Crystal	Theory	Remark	Adsorption energy referenced to the isolated gas-phase atom (negative if bound) [eV]
single Co adatom on Sn-substituted Cu(100) (Sn in 1/4 of the top layer)	r²SCAN+rVV10	this method missed its lab check on metal adatoms; the adatom is metastable, as it's lower once it enters or rearranges the surface; the added element's arrangement is assumed	-3.158
isolated Mo adatom on 2 ML of pseudomorphic Ag on W(110)	PBEsol	the same calculation in r2SCAN+rVV10 missed its lab check on metal adatoms; the added element's arrangement is assumed	-2.400
single cobalt adatom on the (0001) surface of ruthenium with quarter-monolayer sulfur coverage	r²SCAN+rVV10	this method missed its lab check on metal adatoms; the added element's arrangement is assumed	-3.901